Relaxed structures from a DFT study of the etch step (*Si)2(*SiH)Si• + CF3I(g) → (*Si)2(*SiH)SiI + CF3(g) (the dangling bond taking I from CF3I) on Si(100)-(2×1), with one H on each dimer atom

They can include metastable forms, forms that only their symmetry keeps from distorting, and reference structures, such as a clean host or a free molecule. Many lattices were held, and may come from another functional. Learned potentials proposed many of the starting structures, and made any amorphous part.

A slab (1 C, 3 F, 23 H, 1 I and 56 Si atoms, net moment 1 μB), relaxed in r2SCAN+rVV10 with the first 32 atoms held:
84
Lattice="10.8715 0 0 0 10.8715 0 0 0 27.5" pbc="T T F"
H 0.806 0.806 6.005
H 6.239 0.804 6
H 1.912 1.912 6.005
H 7.35 1.914 6
H 3.524 3.524 6.005
H 8.957 3.522 6
H 4.63 4.63 6.005
H 10.068 4.632 6
H 0.804 6.239 6
H 6.242 6.242 6.005
H 7.348 7.348 6.005
H 1.914 7.35 6
H 3.522 8.957 6
H 8.959 8.959 6.005
H 4.632 10.068 6
H 10.066 10.066 6.005
Si 0 0 6.928
Si 5.436 0 6.928
Si 2.718 2.718 6.928
Si 8.154 2.718 6.928
Si 0 5.436 6.928
Si 5.436 5.436 6.928
Si 2.718 8.154 6.928
Si 8.154 8.154 6.928
Si 4.077 1.359 8.287
Si 9.513 1.359 8.287
Si 1.359 4.077 8.287
Si 6.795 4.077 8.287
Si 4.077 6.795 8.287
Si 9.513 6.795 8.287
Si 1.359 9.513 8.287
Si 6.795 9.513 8.287
Si 8.129 0.024 9.642
Si 5.455 2.698 9.645
Si 10.852 2.739 9.64
Si 8.179 5.411 9.638
Si 2.696 5.458 9.644
Si 0.024 8.129 9.642
Si 5.414 8.173 9.641
Si 2.743 10.846 9.639
Si 1.364 1.358 10.912
Si 4.075 4.079 10.925
Si 6.797 6.79 10.912
Si 9.513 9.512 10.912
Si 6.793 1.361 11.082
Si 9.517 4.078 11.076
Si 1.36 6.794 11.084
Si 4.075 9.507 11.077
Si 0.003 0 12.222
Si 2.717 2.717 12.237
Si 5.437 5.437 12.236
Si 8.154 8.15 12.223
Si 8.159 2.724 12.475
Si 10.87 5.437 12.484
Si 2.717 8.153 12.485
Si 5.43 10.866 12.474
Si 9.593 1.287 13.708
Si 4.001 1.426 13.721
Si 1.428 4.002 13.725
Si 6.727 4.153 13.72
Si 4.152 6.723 13.727
Si 9.43 6.87 13.723
Si 6.864 9.43 13.708
Si 1.282 9.594 13.721
Si 2.209 0.508 14.945
Si 0.503 2.209 14.942
Si 4.947 3.206 14.933
Si 3.255 4.897 14.881
Si 7.642 5.944 14.947
Si 5.941 7.65 14.944
Si 10.342 8.683 14.917
Si 8.643 10.38 14.917
H 2.582 0.121 16.337
H 0.115 2.584 16.333
H 5.329 2.829 16.325
H 8.026 5.569 16.339
H 5.565 8.043 16.334
H 10.684 8.344 16.336
H 8.271 10.753 16.314
I 1.698 6.808 17.58
F 4.377 5.826 18.202
F 2.882 4.283 18.442
C 3.14 5.576 18.631
F 3.088 5.83 19.937

A slab (1 C, 3 F, 23 H, 1 I and 56 Si atoms, net moment 1 μB), relaxed in r2SCAN+rVV10 with the first 32 atoms held:
84
Lattice="10.8715 0 0 0 10.8715 0 0 0 27.5" pbc="T T F"
H 0.806 0.806 6.005
H 6.239 0.804 6
H 1.912 1.912 6.005
H 7.35 1.914 6
H 3.524 3.524 6.005
H 8.957 3.522 6
H 4.63 4.63 6.005
H 10.068 4.632 6
H 0.804 6.239 6
H 6.242 6.242 6.005
H 7.348 7.348 6.005
H 1.914 7.35 6
H 3.522 8.957 6
H 8.959 8.959 6.005
H 4.632 10.068 6
H 10.066 10.066 6.005
Si 0 0 6.928
Si 5.436 0 6.928
Si 2.718 2.718 6.928
Si 8.154 2.718 6.928
Si 0 5.436 6.928
Si 5.436 5.436 6.928
Si 2.718 8.154 6.928
Si 8.154 8.154 6.928
Si 4.077 1.359 8.287
Si 9.513 1.359 8.287
Si 1.359 4.077 8.287
Si 6.795 4.077 8.287
Si 4.077 6.795 8.287
Si 9.513 6.795 8.287
Si 1.359 9.513 8.287
Si 6.795 9.513 8.287
Si 8.13 0.024 9.642
Si 5.46 2.694 9.642
Si 10.848 2.741 9.642
Si 8.177 5.412 9.64
Si 2.695 5.46 9.642
Si 0.023 8.13 9.642
Si 5.413 8.176 9.642
Si 2.742 10.848 9.64
Si 1.36 1.357 10.912
Si 4.078 4.077 10.913
Si 6.797 6.794 10.913
Si 9.513 9.513 10.913
Si 6.795 1.359 11.084
Si 9.51 4.077 11.079
Si 1.359 6.796 11.082
Si 4.076 9.514 11.08
Si 2.721 2.714 12.225
Si 5.441 5.431 12.228
Si 8.155 8.154 12.227
Si 0.002 10.87 12.228
Si 8.156 2.718 12.484
Si 10.866 5.44 12.479
Si 2.715 8.159 12.481
Si 5.435 10.868 12.483
Si 9.593 1.281 13.719
Si 4 1.433 13.722
Si 1.422 3.992 13.705
Si 6.722 4.153 13.727
Si 4.164 6.731 13.709
Si 9.435 6.876 13.722
Si 6.871 9.431 13.721
Si 1.279 9.59 13.727
Si 2.21 0.508 14.944
Si 0.506 2.21 14.944
Si 4.933 3.22 14.941
Si 3.228 4.925 14.887
Si 7.653 5.942 14.945
Si 5.948 7.643 14.948
Si 10.362 8.662 14.946
Si 8.66 10.365 14.936
H 2.591 0.129 16.335
H 0.127 2.598 16.333
H 5.274 2.867 16.349
H 8.05 5.564 16.331
H 5.559 8.022 16.337
H 10.734 8.288 16.341
H 8.276 10.75 16.326
I 2.537 5.604 17.175
F 6.545 4.642 18.447
C 5.38 4.4 19.031
F 5.281 3.127 19.377
F 5.204 5.19 20.076

A slab (1 C, 3 F, 23 H, 1 I and 56 Si atoms, net moment 1 μB), relaxed in r2SCAN+rVV10 with the first 32 atoms held:
84
Lattice="10.8715 0 0 0 10.8715 0 0 0 27.5" pbc="T T F"
H 0.806 0.806 6.005
H 6.239 0.804 6
H 1.912 1.912 6.005
H 7.35 1.914 6
H 3.524 3.524 6.005
H 8.957 3.522 6
H 4.63 4.63 6.005
H 10.068 4.632 6
H 0.804 6.239 6
H 6.242 6.242 6.005
H 7.348 7.348 6.005
H 1.914 7.35 6
H 3.522 8.957 6
H 8.959 8.959 6.005
H 4.632 10.068 6
H 10.066 10.066 6.005
Si 0 0 6.928
Si 5.436 0 6.928
Si 2.718 2.718 6.928
Si 8.154 2.718 6.928
Si 0 5.436 6.928
Si 5.436 5.436 6.928
Si 2.718 8.154 6.928
Si 8.154 8.154 6.928
Si 4.077 1.359 8.287
Si 9.513 1.359 8.287
Si 1.359 4.077 8.287
Si 6.795 4.077 8.287
Si 4.077 6.795 8.287
Si 9.513 6.795 8.287
Si 1.359 9.513 8.287
Si 6.795 9.513 8.287
Si 8.13 0.023 9.643
Si 5.461 2.693 9.641
Si 10.848 2.742 9.642
Si 8.176 5.413 9.641
Si 2.694 5.46 9.642
Si 0.022 8.132 9.642
Si 5.412 8.177 9.643
Si 2.742 10.848 9.64
Si 1.358 1.356 10.912
Si 4.077 4.076 10.91
Si 6.797 6.796 10.914
Si 9.512 9.512 10.917
Si 6.795 1.358 11.084
Si 9.509 4.077 11.081
Si 1.357 6.796 11.081
Si 4.077 9.515 11.081
Si 0 0 12.23
Si 2.723 2.713 12.222
Si 5.438 5.431 12.224
Si 8.155 8.152 12.233
Si 8.154 2.717 12.485
Si 10.864 5.441 12.479
Si 2.712 8.161 12.479
Si 5.437 10.87 12.486
Si 9.591 1.281 13.723
Si 3.998 1.434 13.724
Si 1.421 3.991 13.7
Si 6.719 4.155 13.724
Si 4.161 6.732 13.703
Si 9.434 6.872 13.731
Si 6.872 9.433 13.725
Si 1.279 9.592 13.726
Si 2.209 0.509 14.946
Si 0.507 2.212 14.944
Si 4.929 3.225 14.94
Si 3.222 4.929 14.881
Si 7.644 5.942 14.948
Si 5.942 7.645 14.946
Si 10.366 8.662 14.948
Si 8.662 10.364 14.943
H 2.588 0.132 16.339
H 0.129 2.606 16.332
H 5.275 2.878 16.348
H 8.015 5.555 16.339
H 5.549 8.023 16.334
H 10.749 8.292 16.339
H 8.283 10.744 16.336
I 2.503 5.622 17.158
F 9.648 6.585 18.454
C 10.745 6.939 19.103
F 10.804 8.25 19.258
F 10.833 6.317 20.265

A slab (1 C, 3 F, 23 H, 1 I and 56 Si atoms, net moment 1 μB), relaxed in r2SCAN+rVV10 with the first 32 atoms held:
84
Lattice="10.8715 0 0 0 10.8715 0 0 0 27.5" pbc="T T F"
H 0.806 0.806 6.005
H 6.239 0.804 6
H 1.912 1.912 6.005
H 7.35 1.914 6
H 3.524 3.524 6.005
H 8.957 3.522 6
H 4.63 4.63 6.005
H 10.068 4.632 6
H 0.804 6.239 6
H 6.242 6.242 6.005
H 7.348 7.348 6.005
H 1.914 7.35 6
H 3.522 8.957 6
H 8.959 8.959 6.005
H 4.632 10.068 6
H 10.066 10.066 6.005
Si 0 0 6.928
Si 5.436 0 6.928
Si 2.718 2.718 6.928
Si 8.154 2.718 6.928
Si 0 5.436 6.928
Si 5.436 5.436 6.928
Si 2.718 8.154 6.928
Si 8.154 8.154 6.928
Si 4.077 1.359 8.287
Si 9.513 1.359 8.287
Si 1.359 4.077 8.287
Si 6.795 4.077 8.287
Si 4.077 6.795 8.287
Si 9.513 6.795 8.287
Si 1.359 9.513 8.287
Si 6.795 9.513 8.287
Si 8.131 0.023 9.643
Si 5.461 2.692 9.641
Si 10.848 2.742 9.643
Si 8.177 5.413 9.64
Si 2.694 5.46 9.642
Si 0.022 8.131 9.642
Si 5.412 8.177 9.643
Si 2.742 10.848 9.64
Si 1.358 1.355 10.913
Si 4.078 4.076 10.909
Si 6.798 6.796 10.914
Si 9.512 9.512 10.917
Si 6.796 1.358 11.083
Si 9.51 4.077 11.081
Si 1.358 6.796 11.081
Si 4.077 9.514 11.081
Si 2.723 2.713 12.222
Si 5.441 5.43 12.223
Si 8.155 8.152 12.233
Si 0.001 10.869 12.231
Si 8.156 2.716 12.484
Si 10.864 5.442 12.479
Si 2.712 8.161 12.48
Si 5.438 10.869 12.484
Si 9.592 1.28 13.722
Si 3.999 1.432 13.722
Si 1.421 3.99 13.701
Si 6.722 4.155 13.723
Si 4.164 6.733 13.701
Si 9.435 6.874 13.73
Si 6.873 9.433 13.725
Si 1.279 9.59 13.73
Si 2.211 0.508 14.946
Si 0.508 2.21 14.945
Si 4.933 3.22 14.937
Si 3.229 4.925 14.874
Si 7.646 5.942 14.947
Si 5.943 7.644 14.946
Si 8.662 10.364 14.943
Si 10.364 8.661 14.953
H 2.593 0.132 16.339
H 0.13 2.6 16.333
H 5.278 2.875 16.345
H 8.023 5.558 16.338
H 5.55 8.021 16.334
H 10.737 8.289 16.348
H 8.28 10.748 16.334
I 2.522 5.628 17.156
F 0.406 7.964 19.489
C 1.372 7.132 19.837
F 2.395 7.783 20.362
F 0.926 6.2 20.659

A slab (1 C, 3 F, 23 H, 1 I and 56 Si atoms, net moment 1 μB), relaxed in r2SCAN+rVV10 with the first 32 atoms held:
84
Lattice="10.8715 0 0 0 10.8715 0 0 0 27.5" pbc="T T F"
H 0.806 0.806 6.005
H 6.239 0.804 6
H 1.912 1.912 6.005
H 7.35 1.914 6
H 3.524 3.524 6.005
H 8.957 3.522 6
H 4.63 4.63 6.005
H 10.068 4.632 6
H 0.804 6.239 6
H 6.242 6.242 6.005
H 7.348 7.348 6.005
H 1.914 7.35 6
H 3.522 8.957 6
H 8.959 8.959 6.005
H 4.632 10.068 6
H 10.066 10.066 6.005
Si 0 0 6.928
Si 5.436 0 6.928
Si 2.718 2.718 6.928
Si 8.154 2.718 6.928
Si 0 5.436 6.928
Si 5.436 5.436 6.928
Si 2.718 8.154 6.928
Si 8.154 8.154 6.928
Si 4.077 1.359 8.287
Si 9.513 1.359 8.287
Si 1.359 4.077 8.287
Si 6.795 4.077 8.287
Si 4.077 6.795 8.287
Si 9.513 6.795 8.287
Si 1.359 9.513 8.287
Si 6.795 9.513 8.287
Si 8.131 0.023 9.643
Si 5.461 2.693 9.641
Si 10.849 2.742 9.642
Si 8.177 5.412 9.64
Si 2.694 5.46 9.642
Si 0.022 8.131 9.642
Si 5.412 8.177 9.642
Si 2.741 10.849 9.64
Si 1.358 1.357 10.913
Si 4.078 4.076 10.911
Si 6.798 6.796 10.913
Si 9.513 9.512 10.916
Si 6.796 1.358 11.083
Si 9.511 4.077 11.08
Si 1.358 6.796 11.081
Si 4.077 9.514 11.08
Si 0.001 -0.001 12.231
Si 2.723 2.714 12.224
Si 5.441 5.431 12.224
Si 8.155 8.152 12.232
Si 8.157 2.717 12.483
Si 10.865 5.441 12.48
Si 2.712 8.16 12.479
Si 5.438 10.868 12.483
Si 9.593 1.282 13.723
Si 4 1.431 13.721
Si 1.422 3.992 13.706
Si 6.723 4.154 13.722
Si 4.163 6.732 13.703
Si 9.435 6.873 13.728
Si 6.872 9.433 13.724
Si 1.28 9.591 13.728
Si 2.212 0.507 14.946
Si 0.509 2.21 14.946
Si 4.935 3.22 14.934
Si 3.232 4.925 14.881
Si 7.646 5.942 14.946
Si 5.943 7.645 14.946
Si 10.364 8.662 14.948
Si 8.662 10.364 14.941
H 2.592 0.129 16.338
H 0.132 2.601 16.335
H 5.281 2.874 16.342
H 8.022 5.561 16.339
H 5.55 8.022 16.334
H 10.739 8.288 16.342
H 8.282 10.745 16.333
I 2.58 5.594 17.189
C 1.94 6.033 20.374
F 0.627 6.115 20.501
F 2.527 7.15 20.763
F 2.418 4.99 21.026
